DFT results

## LiNiSnO4 in Imma, temperature: 300
r²SCAN+U results
share of the heat-carrying phonons' scattering that is by four-phonon collisions at 300 K by the Boltzmann equation in r2SCAN+U: 7.5 %
free path beyond which half of the heat is carried at 300 K by the Boltzmann equation in r2SCAN+U: 54.0 nm

## Sr2CuO3Cl in No. 129
r²SCAN+U+rVV10 results
share of the heat-carrying phonons' scattering that is by four-phonon collisions at 300 K by the Boltzmann equation in r2SCAN+U: 8.8 %
free path beyond which half of the heat is carried at 300 K by the Boltzmann equation in r2SCAN+U: 19.2 nm

## double perovskite Ba2NiMoO6, temperature: 300
r²SCAN+U results
share of the heat-carrying phonons' scattering that is by four-phonon collisions at 300 K by the Boltzmann equation in r2SCAN+U: 6.7 %
free path beyond which half of the heat is carried at 300 K by the Boltzmann equation in r2SCAN+U: 32.1 nm

## Zn2Mo3O8 in No. 186
r²SCAN+U results
share of the heat-carrying phonons' scattering that is by four-phonon collisions at 300 K by the Boltzmann equation in r2SCAN+U: 4.8 %
rise in the lattice thermal conductivity in r2SCAN+U at 300 K with one isotope of each element: 2.27 %

## orthorhombic nickel(II) arsenate
r²SCAN+U+rVV10 results
share of the heat-carrying phonons' scattering that is by four-phonon collisions at 300 K by the Boltzmann equation in r2SCAN+U: 3.0 %
free path beyond which half of the heat is carried at 300 K by the Boltzmann equation in r2SCAN+U: 87.1 nm

## Cu2NiTeO6 in No. 73, temperature: 300
r²SCAN+U results
share of the heat-carrying phonons' scattering that is by four-phonon collisions at 300 K by the Boltzmann equation in r2SCAN+U: 15.8 %
free path beyond which half of the heat is carried at 300 K by the Boltzmann equation in r2SCAN+U: 4.2 nm
rise in the lattice thermal conductivity in r2SCAN+U at 300 K with one isotope of each element: 0.2 %

## Ag2CuGeO4 in No. 12, temperature: 300
r²SCAN+U results
share of the heat-carrying phonons' scattering that is by four-phonon collisions at 300 K by the Boltzmann equation in r2SCAN+U: 15.7 %
free path beyond which half of the heat is carried at 300 K by the Boltzmann equation in r2SCAN+U: 27.1 nm

## Gd3CuO6 in No. 2, temperature: 300
r²SCAN+U results
share of the heat-carrying phonons' scattering that is by four-phonon collisions at 300 K by the Boltzmann equation in r2SCAN+U: 15.3 %
free path beyond which half of the heat is carried at 300 K by the Boltzmann equation in r2SCAN+U: 20.0 nm